Computed values

Compound  Theory  Remark  Result
Ir(C2H4)Cp adsorbed on Al/Ir-terminated IrAl(110)  optB88-vdW//rev-vdW-DF2  the same calculation in rev-vdW-DF2 missed its lab check  formation energy relative to Ir(s), CH₄(g) and H₂(g) 6.88 eV
CHC(CF3)O adsorbed on Ir(111)  RPBE//rev-vdW-DF2  the same calculation in rev-vdW-DF2 missed its lab check  formation energy referenced to gas-phase CH₄, H₂O, HF and H₂ 6.18 eV